[Eliashberg theory (on r²SCAN's linear response, with PBEsol's spin-orbit correction)] Sn₄Au₄Ba₃ [Immm]: ξ_clean (r²SCAN, incl. spin-orbit coupling correction, if any) = 186 nm, λ × mean-squared phonon energy from r2SCAN (SOC correction included, if any) = 46 meV², ω_log (r2SCAN, with any SOC correction) = 6.3 meV
[Eliashberg theory (on r²SCAN's linear response, with PBEsol's spin-orbit correction)] WRu7 [P-6m2]: ξ_clean (r²SCAN, incl. spin-orbit coupling correction, if any) = 252 nm, λ × mean-squared phonon energy from r2SCAN (SOC correction included, if any) = 281 meV², ωln = 22.7 meV
[Eliashberg theory (on r²SCAN's linear response, with PBEsol's spin-orbit correction)] InIrSc₂ [Fm3̄m], spin-orbit: if heavy: ξ_clean (r²SCAN, incl. spin-orbit coupling correction, if any) = 507 nm, λ⟨ω²⟩ = 78.5 meV²
[Eliashberg theory (on r²SCAN's linear response, with PBEsol's spin-orbit correction)] InHf₅ [P4/mmm], spin-orbit: if heavy: ξ_clean (r²SCAN, incl. spin-orbit coupling correction, if any) = 279 nm, λ × mean-squared phonon energy from r2SCAN (SOC correction included, if any) = 72 meV²
[Eliashberg theory (on r²SCAN's linear response, with PBEsol's spin-orbit correction)] HfSc [Pmma], spin-orbit: if heavy: ξ_clean (r²SCAN, incl. spin-orbit coupling correction, if any) = 232 nm, relative spread of the superconducting gap over the Fermi surface (r2SCAN, with any SOC correction) = 57 %, λ × mean-squared phonon energy from r2SCAN (SOC correction included, if any) = 144 meV²
[Eliashberg theory (on r²SCAN's linear response, with PBEsol's spin-orbit correction)] HfTa3C4 [Cmmm], spin-orbit: if heavy: ξ_clean (r²SCAN, incl. spin-orbit coupling correction, if any) = 80 nm, relative spread of the superconducting gap over the Fermi surface (r2SCAN, with any SOC correction) = 39 %, λ × mean-squared phonon energy from r2SCAN (SOC correction included, if any) = 1222 meV²
[Eliashberg theory (on r²SCAN's linear response, with PBEsol's spin-orbit correction)] IrHfGe [Pnma]: ξ_clean (r²SCAN, incl. spin-orbit coupling correction, if any) = 21 nm, λ⟨ω²⟩ = 191.2 meV², ω_log (r2SCAN, with any SOC correction) = 11.1 meV
[Eliashberg theory (on r²SCAN's linear response, with PBEsol's spin-orbit correction)] Ta₃ZrC₄ [I4/mmm]: ξ_clean (r²SCAN, incl. spin-orbit coupling correction, if any) = 67 nm, λ × mean-squared phonon energy from r2SCAN (SOC correction included, if any) = 1282 meV², ω_log (r2SCAN, with any SOC correction) = 22.3 meV
[Eliashberg theory (on r²SCAN's linear response, with PBEsol's spin-orbit correction)] HgSb2 [P-3m1]: ξ_clean (r²SCAN, incl. spin-orbit coupling correction, if any) = 273 nm, λ × mean-squared phonon energy from r2SCAN (SOC correction included, if any) = 58 meV², ω_log (r2SCAN, with any SOC correction) = 6.3 meV
[Eliashberg theory (on r²SCAN's linear response, with PBEsol's spin-orbit correction)] V₃Ta₂Si [P6₃/mmc]: ξ_clean (r²SCAN, incl. spin-orbit coupling correction, if any) = 18 nm, λ × mean-squared phonon energy from r2SCAN (SOC correction included, if any) = 477 meV², ωln = 19.3 meV
[Eliashberg theory (on r²SCAN's linear response, with PBEsol's spin-orbit correction)] HfTa2N [P4/nmm]: ξ_clean (r²SCAN, incl. spin-orbit coupling correction, if any) = 167 nm, λ × mean-squared phonon energy from r2SCAN (SOC correction included, if any) = 271 meV², ω_log (r2SCAN, with any SOC correction) = 14.2 meV
[Eliashberg theory (on r²SCAN's linear response, with PBEsol's spin-orbit correction)] Mo₂TaB₂ [P4/mbm]: ξ_clean (r²SCAN, incl. spin-orbit coupling correction, if any) = 38 nm, λ × mean-squared phonon energy from r2SCAN (SOC correction included, if any) = 702 meV², ω_log (r2SCAN, with any SOC correction) = 23.8 meV